DFT results

| formula | space group | theory | remark | formation energy [eV per atom] |
|---|---|---|---|---|
| PtGeSe2Te2 | P-1 | DFT-LDA | doubtful: it includes the strain energy of another functional's geometry | -0.19 |